First-principles data

We ran r²SCAN on an O atom (bonded to 3 In; 3.90 Å from the defect) at interstitial H (charge -1; as H on metal; nearest metals In at 1.8 Å, In at 2.8 Å, Zn at 3.1 Å, Ga at 3.1 Å and Zn at 3.3 Å) in amorphous InGaZnO4 (cooled at 270 K/ps) (remark: such values missed their lab check; a learned potential made the glass; usually not the lowest form at this charge) and found that its ¹⁷O QCC (C_Q) is 3.78 MHz and its quadrupolar asymmetry is 0.36.
When an O atom (bonded to 1 In and 3 Zn at 1.90 to 2.33 Å) in a-InGaZnO (In:Ga:Zn = 1:1:4) (defect-free, quenched sample 3) is calculated with r2SCAN with semicore states (remark: such values missed their lab check; a learned potential made the glass), the ¹⁷O QCC (C_Q) is -0.98 MHz.
When an O atom (bonded to 2 In and 2 Zn; 2.66 Å from the defect) at an O vacancy (charge 0; the missing O was bonded to 3 In and 1 Zn; nearest metals In at 1.8 Å, Zn at 1.8 Å, In at 2.2 Å, In at 2.9 Å and Zn at 3.7 Å) in a-InGaZnO (In:Ga:Zn = 1:1:2) is calculated with HSE06 on r2SCAN geometries (remark: such values missed their lab check; a learned potential made the glass), the ¹⁷O QCC (C_Q) is -3.50 MHz.
We ran HSE06 on r2SCAN geometries on an O atom (bonded to 2 In and 2 Zn; 3.76 Å from the defect) at interstitial H (charge +1; as a hydroxyl; nearest metals Ga at 2.3 Å, Ga at 2.5 Å, Zn at 2.7 Å, Ga at 3.3 Å and In at 3.3 Å) in amorphous In-Ga-Zn oxide (In:Ga:Zn = 2:1:2) (remark: such values missed their lab check; a learned potential made the glass; includes a lasting rearrangement of the glass) and found that its ¹⁷O QCC (C_Q) is 1.89 MHz.